DFT results

Q: What does r²SCAN give for Mg at a Σ = 13 (320)[001] symmetric tilt GB in face-centred cubic Cu (Cu-site substitution at the site of greatest compression, GB area per solute 0.69 nm²) (remark: this method missed its lab check)?
A: The energy of the segregated solute minus that of the solute on a substitutional site in bulk Cu is 0.17 eV.